First-principles data

Formula & Symmetry & Theory & Volume [Å³/atom] \\
\hline
tetragonal MnNi$_2$SnN & P4/mmm & HSEsol & 11.9 \\
trigonal RbMgSbI$_6$ & P312 & r²SCAN+D3(BJ)-ATM & 44.6 \\